Computed values

At the vdW-DF level, RuIr3O8 (ruthenium iridium oxide) in Immm, orthorhombic ((100) in-plane biaxial strain of -1%) shows a computed band gap of 0.0 eV.
At the HSE06 level, Zr6Al2PN in C2/m, monoclinic shows a formation energy of -1.0 eV/atom.
At the MACE-MPA-0 (machine-learned potential) level, MnFePtCo intermetallic in Imm2, orthorhombic shows a bulk modulus of 174 GPa.
According to PBEsol, ordered LiTaSe0.5S1.5 in P3m1, trigonal has an elastic Debye temperature of 383.6 K.
At the r²SCAN+rVV10 level, AlSbSe in P2_1/m, monoclinic (remark: doubtful: it includes the strain energy of another functional's geometry) shows a formation energy of -0.5 eV/atom.
According to WC, WIrCoCu intermetallic in F-43m, cubic has a mean Fermi velocity of 2.728 10⁵ m/s and a spin polarisation near the Fermi level of 57.58 %.
At the HSE06 level, a freestanding sheet of ordered Sn0.5Ge0.5Se2 shows a computed smallest direct gap of 1.080 eV.
At the HSE06 level, rock-salt CaO in Fm-3m (+2.4% uniaxial strain along [110], other dimensions held) shows a computed band gap of 5.2 eV. Measurements on unstrained CaO (Fm-3m) find a band gap of 6.9 eV (direct, optical).